Computed values

## triclinic VWO5 (P1)
SCAN+rVV10 results
largest on-site spin moment: 0.933 μ_B

## trigonal SrH2S2 (P-3m1), V_{H}[0] defect, 45-atom supercell
SCAN+rVV10 results
remark: doubtful: differences from other cells or methods may come from unequal k-meshes, smearings or other settings
largest on-site spin moment: 0.501 μ_B